[r2SCAN] aluminum orthotantalate (AlTaO4) in P2/c: total magnetic moment per atom = 0.00 μ_B/atom